Calculated properties

When the reaction O-H* + Sn(iPr)(NMe2)3 → O-Sn(iPr)(NMe2)2* + HNMe2 (first ligand exchange) on α-cristobalite SiO$_2$(101) surface with 4.9 single silanol groups/nm² (periodic cell with a 1.63 nm² cross section) is calculated with HSE06-D3(BJ)//r2SCAN+rVV10 with a ωB97M-V cluster correction (remark: not checked against measurements), the energy of adsorption of the unreacted species (exothermic taken as negative) is -1.36 eV.